Within rev-vdW-DF2//r2SCAN+rVV10, the reaction [C4H7O]* + Hf(NMe2)4 → NMe2* + [C4H7O]Hf(NMe2)3* (Hf(NMe2)4 = tetrakis(dimethylamido)hafnium) at a full inhibitor layer of butanal (bound by butanal → C4H7O* + ½ H2; 5.9 per nm²), less one molecule per cell, on bare Mo(110) (1.54 nm² cell) (remark: not checked against measurements; from a constrained structure, not a true saddle) is found to have an apparent barrier (transition state vs. separated reactants) of 3.68 eV and a reaction barrier from the adsorbed state of 4.31 eV.

Within rev-vdW-DF2//r2SCAN+rVV10, the reaction Ru(EtCp)2 → C14H17Ru* + H* (by C-H scission; Ru(EtCp)2 = bis(ethylcyclopentadienyl)ruthenium) at a full inhibitor layer of diethyl sulfide (bound by Et2S → C2H5S* + C2H5*; 2.5 per nm²), less one molecule per cell, on bare Ru(0001) slab (A = 1.57 nm² per cell) (remark: not checked against measurements; an unconfirmed saddle; the inhibitors move aside, over an unknown barrier) is found to have an apparent barrier (transition state vs. separated reactants) of -0.07 eV, a reaction barrier from the adsorbed state of 0.61 eV and a shift of the transition-state energy by the inhibitor, inhibited less uninhibited surface, each at its best site of 1.77 eV.

Within rev-vdW-DF2//r2SCAN+rVV10, the reaction Ru(tmm)(CO)3 → Ru(tmm)(CO)2* + CO* (Ru(tmm)(CO)3 = tricarbonyl(trimethylenemethane)ruthenium) at a full inhibitor layer of acetylacetone (enol) (bound by Hacac → C5H7O2* + ½ H2; 2.4 per nm²) on bare Pt(111) slab (A = 1.67 nm² per cell) (remark: not checked against measurements; a higher saddle may lie on the way; from a constrained structure, not a true saddle) is found to have an apparent barrier (transition state vs. separated reactants) of 2.28 eV, a reaction barrier from the adsorbed state of 2.85 eV and a shift of the transition-state energy by the inhibitor, inhibited less uninhibited surface, each at its best site of 5.28 eV.

The reaction GeH4 → GeH3* + H* (with the H going to the surface's O) on amorphous Al2O3 with 7.2 OH per nm² (1.11 nm² cell) was studied in HSE06-D3(BJ)//r2SCAN+rVV10 (remark: r2SCAN+rVV10 missed its lab check on barriers; one patch of a glass that a learned potential made; the slab has a lower form), where its apparent barrier (transition state vs. separated reactants) equals 1.08 eV.

The reaction Ru(cymene)(chd) → RuC16H20* + H* + H* (in which further bonds part too; Ru(cymene)(chd) = (1,3-cyclohexadiene)(p-cymene)ruthenium) on bare W(110) slab (A = 1.13 nm² per cell) was studied in optB88-vdW//r2SCAN+rVV10 (remark: r2SCAN+rVV10 missed its lab check on barriers; from a constrained structure, not a true saddle), where its apparent barrier (transition state vs. separated reactants) equals -3.02 eV.

Within r2SCAN+rVV10, the reaction HfCl4 → HfCl3* + Cl* at a full inhibitor layer of pivalic acid (bound by tBuCOOH → C5H9O2* + ½ H2; 3.4 per nm²), less one molecule per cell, on bare Cu(111) (1.48 nm² cell) (remark: not checked against measurements; the inhibitors move aside, over an unknown barrier) is found to have an apparent barrier (transition state vs. separated reactants) of -1.94 eV, a reaction barrier from the adsorbed state of 0.39 eV, a shift of the transition-state energy by the inhibitor, inhibited less uninhibited surface, each at its best site of -0.83 eV and a ΔEr for forming the adsorbed products from the non-interacting reactants of -2.30 eV.

Within optB88-vdW//r2SCAN+rVV10, the reaction Ru(tmm)(CO)3 → Ru(tmm)(CO)2* + CO (Ru(tmm)(CO)3 = tricarbonyl(trimethylenemethane)ruthenium) at a full inhibitor layer of butyltrihydroxysilane (bound by Si(nBu)(OH)3 + NH2* → SiC4H11O3* + NH3; 3.4 per nm²), less one molecule per cell, on non-crystalline Si3N4 with 4.3 surface NH2 and 4.3 surface NH per square nanometer (A = 1.16 nm² per cell) (remark: not checked against measurements; its edge-sharing tetrahedra may be unusually reactive; one patch of a glass that a learned potential made; the reference layer relaxed to a lower form; the slab has a lower form) is found to have an apparent barrier (transition state vs. separated reactants) of 1.23 eV, a reaction barrier from the adsorbed state of 2.18 eV, a shift of the transition-state energy by the inhibitor, inhibited less uninhibited surface, each at its best site of 0.52 eV, a ΔEr for forming the adsorbed products from the non-interacting reactants of 0.89 eV and a ΔE, separated reactants → separated products of 0.90 eV.

The reaction Ru(tmm)(CO)3 → Ru(tmm)(CO)2* + CO (Ru(tmm)(CO)3 = tricarbonyl(trimethylenemethane)ruthenium) at a full inhibitor layer of (dimethylamino)trimethylsilane (bound by SiMe3(NMe2) + H* → SiC3H9* + C2H7N; 3.4 per nm²) on amorphous InGaZnO4 with 6.9×10¹⁴ OH/cm² (A = 1.16 nm² per cell) was studied in r2SCAN+rVV10 (remark: not checked against measurements; a structure isn't fully relaxed; from a constrained structure, not a true saddle; one patch of a glass that a learned potential made; the slab has a lower form), where its apparent barrier (transition state vs. separated reactants) equals 3.31 eV, its reaction barrier from the adsorbed state equals 3.73 eV and its shift of the transition-state energy by the inhibitor, inhibited less uninhibited surface, each at its best site equals 2.64 eV.

Within optB88-vdW//r2SCAN+rVV10, the reaction O-H* + Ru(EtCp)2 → O-Ru(EtCp)* + EtCpH (Ru(EtCp)2 = bis(ethylcyclopentadienyl)ruthenium) at a full inhibitor layer of 1,3-diisopropylimidazol-2-ylidene (bound by IiPr + H* → C9H17N2*; 0.7 per nm²) on amorphous SiO2 with 4.1×10¹⁴ OH/cm² (A = 1.45 nm² per cell) (remark: not checked against measurements; one patch of a glass that a learned potential made; the slab has a lower form) is found to have an apparent barrier (transition state vs. separated reactants) of 0.59 eV, a reaction barrier from the adsorbed state of 1.75 eV, a ΔEr for forming the adsorbed products from the non-interacting reactants of -0.21 eV and a ΔE, separated reactants → separated products of 1.71 eV.

Within r2SCAN+rVV10, the reaction Si-O + HF → Si-F + H-O of one molecule with one Si-O bond in OSG (SiCOH) with one methyl group per Si atom (modeled as Si22C22O33H66) (scissile bond of 1.64 Å chosen to give a low-energy transition structure, attacked Si center bearing 2 O and 2 C, departing O 2-fold coordinated by Si with a bond angle of 137°) (remark: barely checked against measurements; the glass is a bond-switching model; probably about 0.2 eV too low, to judge by coupled cluster on molecules; the highest of 2 saddles) is found to have a relative TS energy ΔETS (w.r.t. the gas-phase reactant and guest-free glass) of 0.58 eV and an Ea (from the molecule's lowest state next to the bond) of 1.08 eV.

The reaction Ru(tmm)(CO)3 → Ru(tmm)(CO)2* + CO (Ru(tmm)(CO)3 = tricarbonyl(trimethylenemethane)ruthenium) at a full inhibitor layer of bis(dimethylamino)dimethylsilane (bound by SiMe2(NMe2)2 + H* → SiC4H12N* + C2H7N; 1.4 per nm²) on OH-covered Cu2O(100) (5.6 bridging OH per nm²), a model for native Cu oxide (A = 1.43 nm² per cell) was studied in HSE06-D3(BJ)//r2SCAN+rVV10 (remark: not checked against measurements), where its apparent barrier (transition state vs. separated reactants) equals 1.33 eV, its reaction barrier from the adsorbed state equals 2.04 eV, its shift of the transition-state energy by the inhibitor, inhibited less uninhibited surface, each at its best site equals 0.31 eV, its ΔEr for forming the adsorbed products from the non-interacting reactants equals 1.08 eV and its ΔE, separated reactants → separated products equals 1.11 eV.

The reaction Ru(tmm)(CO)3 → Ru(tmm)(CO)2* + CO* (Ru(tmm)(CO)3 = tricarbonyl(trimethylenemethane)ruthenium) at a full inhibitor layer of acetylacetone (enol) (bound by Hacac → C5H7O2* + ½ H2; 3.4 per nm²) on bare TiN(100) (1.78 nm² cell) was studied in optB88-vdW//r2SCAN+rVV10 (remark: not checked against measurements; from a constrained structure, not a true saddle), where its apparent barrier (transition state vs. separated reactants) equals 2.80 eV and its shift of the transition-state energy by the inhibitor, inhibited less uninhibited surface, each at its best site equals 3.38 eV.

Within r2SCAN+rVV10, the reaction Si-O + H2O → Si-OH + H-O of one molecule with one Si-O bond in FSG (SiOF) with 7 at.% F (modeled as Si36F8O68) (search over bonds of this kind, lowest result) (remark: barely checked against measurements; the glass is a bond-switching model; probably about 0.2 eV too low, to judge by coupled cluster on molecules) is found to have a relative TS energy ΔETS (w.r.t. the gas-phase reactant and guest-free glass) of 0.47 eV.

Within r2SCAN on r2SCAN+rVV10 geometries, the reaction Si-N + HF → Si-F + H-N of one molecule with one Si-N bond in amorphous SiOCN with 11 at.% H (Si40O40N18C10H14 model) (search over bonds of this kind, lowest result) (remark: barely checked against measurements; the glass is a bond-switching model; probably about 0.2 eV too low, to judge by coupled cluster on molecules; the molecule may have easier ways to react) is found to have a relative TS energy ΔETS (w.r.t. the gas-phase reactant and guest-free glass) of 0.01 eV.

Within rev-vdW-DF2//r2SCAN+rVV10, the reaction O-[C3H9Si]* + MoO2Cl2 → O-MoOCl2(O[C3H9Si])* at a full inhibitor layer of (dimethylamino)trimethylsilane (bound by SiMe3(NMe2) + H* → SiC3H9* + C2H7N; 3.4 per nm²) on Si(100)-(2×1), with one OH and one H on each dimer, and every OH on the same side of the row (1.18 nm² cell) (remark: not checked against measurements) is found to have an apparent barrier (transition state vs. separated reactants) of 2.15 eV, a reaction barrier from the adsorbed state of 2.43 eV and a ΔEr for forming the adsorbed products from the non-interacting reactants of 0.60 eV.

The reaction O-H* + HfCp(NMe2)3 → O-Hf(C5H5)(NMe2)2* + HNMe2 (HfCp(NMe2)3 = (cyclopentadienyl)tris(dimethylamido)hafnium) at a full inhibitor layer of ethanethiol (bound by EtSH + OH* → C2H5S* + H2O; 3.3 per nm²), less one molecule per cell, on amorphous HfO2 with 6.7×10¹⁴ OH/cm² (A = 1.19 nm² per cell) was studied in HSE06-D3(BJ)//r2SCAN+rVV10 (remark: not checked against measurements; a lower path may exist; one patch of a glass that a learned potential made), where its apparent barrier (transition state vs. separated reactants) equals 0.00 eV, its reaction barrier from the adsorbed state equals 1.46 eV and its shift of the transition-state energy by the inhibitor, inhibited less uninhibited surface, each at its best site equals 1.74 eV.